formula; symmetry; case; functional; remark; result; experimental value
Si0.5Ge0.5(100)-(2×1):Cl (1 Cl per dimer atom); -; reaction Cl* + SiHCl3 → H* + SiCl4, 1.22 nm² cell, gas at 10 Pa; transition-state theory on ωB97M-V//r²SCAN+rVV10; "r2SCAN+rVV10 missed its lab check on sticking probabilities; one random arrangement of the alloy"; "Arrhenius activation energy referenced to the adsorbed state at 250 °C 1.89 eV; log10 k_fwd (k_fwd in s⁻¹, adsorbed reactant) at 250 °C -6.6; base-10 logarithm of the reverse rate coefficient in s⁻¹ at 250 °C -9.2; log10 of the reaction probability per surface collision at 250 °C -20.5"; -
CNH adsorbed on the Ni (111) facet; -; -; rev-vdW-DF2; this method missed its lab check; E_form (ref. CH4(g), NH3(g), H2(g)) 1.59 eV; -
H-covered Ge(111) with one adatom bound to each topmost Ge; -; etch step (*Ge)SiHF2 + HCl(g) → *GeH + SiHClF2(g) (HCl breaking the last Si-Ge back bond), 1.25 nm² cell; HSE06-D3(BJ)//r²SCAN+rVV10; not checked against measurements; "adsorption energy E_ads before reaction (negative = exothermic) -0.23 eV; ΣE(isolated products) − ΣE(isolated reactants) -0.56 eV; energy of the adsorbed products relative to the separated reactants -0.81 eV; desorption energy E_des of the volatile product 0.25 eV"; -
molybdenum disilicide; I4/mmm; free-standing 2.96 nm thick (101) film, 30 atomic layers, both faces Si-terminated and cut 0.99 Å above the next Mo layer; DFT-r2SCAN; -; density of states at the Fermi level 0.220 states/(eV atom); -
a-InGaO (In:Ga = 2:1); -; "Ga atom (neighbours O at 1.87, 1.89, 1.95 and 1.98 Å; H at 1.93 Å; nearest metal In at 3.03 Å; 1.93 Å from the defect) at an O vacancy holding one H (charge -1; as H on metal; the missing O was bonded to 3 In and 1 Ga; nearest metals In at 1.7 Å, Ga at 2.2 Å, In at 2.2 Å, Ga at 2.5 Å and Ga at 3.5 Å)"; LAK on r²SCAN geometries; "such values missed their lab check; a learned potential made the glass; metals trap two of the electrons, and in HSE06 such forms are almost never as stable as charge +1"; "⁷¹Ga C_Q 10.5 MHz; EFG tensor asymmetry 0.39"; -
alpha-gallium nitride; -; iron substituting for gallium (Fe_{Ga}); r²SCAN with HSE06 band edges; "a charge may not be stable; this method missed its lab check"; highest stable charge q 2 e; -
Si→Ir substitution (Si in place of Ir) at the Σ3 (112)[1-10] symmetric tilt GB in CsCl-structure IrAl; -; most stable site, one solute atom per 0.88 nm²; DFT-r2SCAN; -; "d_min(Si-Ir) at the Si solute 2.41 Å; d_min(Si-Al) at the Si solute 2.63 Å; atoms-in-molecules (AIM) charge of the Si solute atom -0.31 e; Voronoi volume of the Si solute 14.1 Å3"; -
titanium nitride; Fm-3m; free-standing 1.21 nm diameter [110] nanowire, 36 atoms per repeat, as Ti18N18, 300 K, current along the wire, by projection on atomic spheres; DFT-r2SCAN; magnetic here, unlike the bulk, perhaps spuriously; ballistic conductance fraction at undercoordinated sites 64.0 %; -
wurtzite CoO(0001) with 5.7 bridging OH per nm² (a model of cobalt's native oxide); -; "reaction O-H* + Ru(EtCp)2 → O-Ru(EtCp)* + EtCpH (Ru(EtCp)2 = bis(ethylcyclopentadienyl)ruthenium) at a full inhibitor layer of acetylacetone (enol) (bound by Hacac + OH* → C5H7O2* + H2O; 2.8 per nm²), less one molecule per cell,, 1.40 nm² cell"; rev-vdW-DF2//r²SCAN+rVV10; "not checked against measurements; its electronic state is in doubt; other bonds change too; this method nearly closes the oxide's gap"; ΔE_r for non-interacting reactants going to non-interacting products 2.06 eV; -
an O vacancy holding two H in amorphous InGaZnO4 of low density (5.24 g/cm³); -; mean over sites; DFT-r2SCAN; "a learned potential made the glass; not checked against measurements; the RPA puts such levels lower in energy"; "transition level ε(+2/0) measured down from the CBM -0.53 eV; CTL (+2/0) depth from the CBM, including any downhill hop at each charge -0.40 eV"; -
alpha-quartz silica; -; chromium at an interstitial site (Cr_{i}); r²SCAN with HSE06 band edges; "a lower state may be missing; less sure for a partly filled d or f shell; an unsure finite-size correction; the carriers may be the host's own; a charge may not be stable; the host's gap may be too narrow"; "transition level ε(+3/+2) measured from the VBM 0.67 eV; transition level ε(+3/+2) measured down from the CBM 7.12 eV"; -
the reaction SiI3OH* → SiI2OH* + I* on Si-terminated Mo3Si(110); -; -; harmonic transition-state theory on r²SCAN+rVV10//rev-vdW-DF2; "the same calculation in rev-vdW-DF2 missed its lab check on barriers; the barrier may be too low, as DFT didn't follow the whole path"; "200 °C forward rate constant, log10(k/s⁻¹) 8.8; 300 °C forward rate constant, log10(k/s⁻¹) 9.5; 400 °C forward rate constant, log10(k/s⁻¹) 10.0; log10 of the reverse reaction rate per site in s⁻¹ at unit coverages and 300 °C 4.5; log10 of the reactive uptake coefficient per gas-surface collision at T = 300 °C 0.0"; -
gaseous InI; -; name: indium monoiodide; ωB97M-V//ωB97X-D3(BJ); -; anion relaxation energy (E_relaxed − E_neutral geometry) -0.17 eV; -
two-atom system of uncharged Si and Xe in free space; -; lowest electronic state found, the interaction energy over the bare nuclei's repulsion; scalar-relativistic r²SCAN; not checked against measurements; "screening function at an interatomic distance of 0.25 Å 0.183; screening function at an interatomic distance of 0.3 Å 0.147; screening function at an interatomic distance of 0.35 Å 0.118; screening function at an interatomic distance of 0.4 Å 0.0949; screening function at an interatomic distance of 0.45 Å 0.0774; screening function at an interatomic distance of 0.5 Å 0.0643"; -
hydroxylated m-ZrO2(-111) with 4.5 × 10¹⁴ bridging OH/cm²; -; "reaction [C2H3O2]* + Ru(tmm)(CO)3 → [C2H3O2]Ru(tmm)(CO)2* + CO (Ru(tmm)(CO)3 = tricarbonyl(trimethylenemethane)ruthenium) at a full inhibitor layer of acetic acid (bound by AcOH + OH* → C2H3O2* + H2O; 4.5 per nm²), less one molecule per cell,, 1.33 nm² cell, gas at 10 Pa"; transition-state theory on rev-vdW-DF2//r²SCAN+rVV10; "not checked against measurements; an unconfirmed saddle; with estimated vibrations"; "log10 of the net turnover frequency in s⁻¹ at 150 °C, neglecting competing reactions -16.7; log10 of the net turnover frequency in s⁻¹ at 250 °C, neglecting competing reactions -13.6; log10 of the net turnover frequency in s⁻¹ at 350 °C, neglecting competing reactions -11.5"; -
AlIn3As4; P-43m; molybdenum substituting for indium (Mo_{In}), an ordered alloy; r²SCAN+rVV10; this charge state isn't settled; "shortest Mo–As separation, defect charge 0 2.52 Å; displacement of Mo from the lattice site in charge state 0 0.05 Å"; -
gas-phase dissociative electron attachment e⁻ + Me2SO2 → CH3SO2 + CH3⁻; -; parent molecule: dimethyl sulfone; PBE0-D3(BJ)//ωB97X-D3(BJ); not checked against measurements; thermochemical threshold E_th(0 K) 2.99 eV; -
interstitial H at the coincidence interface of Si-terminated CoSi2(111) with β-Si3N4(0001); -; one solute atom per 0.49 nm², matched at 4:1 surface cells, rotated by 0°, Si3N4 strained by -1.2% and -1.2%; RPBE; "the same calculation in r2SCAN missed its lab check; an idealized interface, with no sites tried inside the Si3N4; the fracture surfaces are metastable"; ΔW_sep per solute atom (Rice-Wang), solute on the CoSi2 fracture surface, negative for embrittlement 0.01 eV; -
titanium; P63/mmc; (01-14) facet, unreconstructed, vicinal to (0001); DFT-PBEsol; not checked against measurements; electron work function 3.72 eV; Ti (phase not stated): work function = 4.16 eV (thermal work function, thermionic)
amorphous InGaZnO_x (In/Ga/Zn molar ratio 1/3/2); -; "Ga atom (with a share of the trapped electrons; neighbours O at 1.86, 1.97, 1.99 and 1.99 Å; nearest metal In at 2.78 Å; 1.85 Å from the defect) at an O vacancy (charge 0; the missing O was bonded to 2 In and 1 Ga; nearest metals In at 1.6 Å, Ga at 1.9 Å, In at 2.0 Å, Ga at 3.2 Å and Ga at 3.2 Å)"; HSE06 ΔSCF on r²SCAN geometries; "not checked against measurements; a learned potential made the glass"; gallium 2p core-level binding energy minus its mean value in the film without defects 0.28 eV; -
reaction HCO(a) → CO(a) + H(a) on RhSi(011) in the MnP structure with Si termination (axes b < a < c); -; -; harmonic transition-state theory on r²SCAN+rVV10//rev-vdW-DF2; the same calculation in rev-vdW-DF2 missed its lab check on barriers; "200 °C forward rate constant, log10(k/s⁻¹) 5.5; 300 °C forward rate constant, log10(k/s⁻¹) 7.0; 400 °C forward rate constant, log10(k/s⁻¹) 8.0; log10 of the reverse reaction rate per site in s⁻¹ at unit coverages and 300 °C 3.7"; -
substitutional nitrogen impurity (N_O) in amorphous In-Ga-Zn-O of composition In:Ga:Zn = 2:1:1; -; at an O site originally bonded to Zn at 1.99 Å, Zn at 2.02 Å, In at 2.15 Å, In at 2.17 Å; HSE06 (relaxed in HSE06); "a learned potential made the glass; not checked against measurements, and a related check on crystals missed; one site in one model"; effective U parameter (correlation energy) 0.47 eV; -
rhodium; Fm-3m; free-standing 1.1 nm thick (111) film, 5 atomic layers, with 8 H atoms/nm² adsorbed in an ordered layer on the top face; DFT-r2SCAN; magnetic here, unlike the bulk, perhaps spuriously; "optimized spacing between layers 1 and 2, counted from the top surface 2.187 Å; optimized spacing between layers 2 and 3, counted from the top surface 2.193 Å; optimized spacing between layers 3 and 4, counted from the top surface 2.187 Å"; -
the aqueous reaction H7FO12Si8 (SMILES F[Si]12O[SiH]3O[SiH]4O[SiH]5O[SiH](O3)O[SiH](O[SiH](O5)O[SiH](O4)O1)O2) + H2O → H9FO13Si8 (SMILES O[SiH]1O[SiH]2O[SiH]3O[SiH](O1)O[SiH]1O[SiH](O3)O[SiH](O2)O[Si](O)(F)O1); -; undissociated molecules at 1 mol/L in pure water, no explicit solvent; r²SCAN-D4/SMD//B3LYP-D4; checked against only a few measurements; G(products) − G(reactants) at 25 °C 14.4 kJ mol⁻¹; -
bixbyite indium oxide; Ia-3; gallium substituting for indium (Ga_{In}), charge +1, spin 1/2, on the In site with 6 O at a mean 2.18 Å, about C1 symmetry, nucleus: In with 5 O at 2.09 to 2.19 Å, 2.54 Å from the atom with the most spin; PBEsol on HSE06 geometries; -; "indium-115 quadrupole coupling constant eQV_zz/h -144 MHz; net spin within the atom's Voronoi cell -0.001 electrons"; -
Ti_2 on clean ZrN(100); -; lowest form found, unreacted with the surface; r²SCAN+rVV10; this method missed its lab check; "average adatom–adatom binding energy per atom of the cluster, isolated-adatom reference (positive = attractive) 0.51 eV; detachment energy of one atom to an isolated adatom 1.01 eV; energy per atom above the bulk-metal reference 1.21 eV; cluster binding energy per atom with respect to atoms in vacuum (> 0 if bound) 3.67 eV"; -
(101) facet of anatase TiO2, fluorinated with 10.3 F per nm²; -; reaction Ti* + F* + Sn(acac)2(g) → Ti(acac)* + SnF(acac)(g) at a top Ti atom (originally bonded to 4 O and 2 F), 1.16 nm² cell; rev-vdW-DF2//r²SCAN+rVV10; not checked against measurements; reaction energy for uptake of the ligand -0.36 eV; -
Ta2AlC; P63/mmc; H trapped at a vacancy of Ta, H next to 1 Al and 2 Ta, including the vacancy's formation, H taken from H2 gas, removed Ta referred to the pure element; r²SCAN+rVV10 on rescaled r²SCAN geometries; not checked against measurements; "heat of solution without zero-point correction 3.35 eV; dissolution energy with r2SCAN zero-point correction 3.44 eV"; -
gas-phase reaction HfCpCl3 + SiH(OSiH3)3 → HfHCpCl2 + SiCl(OSiH3)3; -; "second reactant: a molecular model of a hydride; surface modeled: silica"; PBE0-D3(BJ)//ωB97X-D3(BJ); not checked against measurements; enthalpy of reaction at 298 K 86.3 kJ mol⁻¹; -
ε-titanium hydride; I4/mmm; -; RPBE//rev-vdW-DF2; not checked against measurements; enthalpy of formation at 298 K from solid Ti and H2 gas at 1 bar (harmonic approximation) -0.360 eV atom⁻¹; -
pseudomorphic V film on monolayer WS2; -; 2 monolayers; r²SCAN+rVV10; -; "electron work function 3.47 eV; nearest-neighbour distance between first-layer atoms and substrate S atoms 2.39 Å; average Bader charge of the first-layer atoms 0.47 e; layer-resolved Hirshfeld spin moment per atom of the top layer, absolute value 2.63 μ_B; E_d − E_F of the surface layer 0.77 eV"; -
aqueous oxidation of the Si-Si bond of SiH(GeH3)2-SiH3 (a cluster model of SiGe) by peracetic acid; -; 3 further explicit waters, etchant at 1 mol/L, one-step oxidation; ωB97M-V/C-PCM//B3LYP-D4; this method missed its lab check; "overall free-energy barrier ΔG‡ (25 °C, largest climb from the reactants or any earlier minimum) 126.8 kJ mol⁻¹; log10 k (Eyring, per bond, k in s⁻¹, 25 °C, 1 M etchant) -9.4"; -